| Formula | Symmetry | System | Method | Substitution energy [eV] |
|---|---|---|---|---|
| Hf2Cr3Mn | R-3m, no. 166 | substitutional Ta on the Hf site (TaHf), substituted fraction x = 1/8 | DFT (r2SCAN) | 0.01 |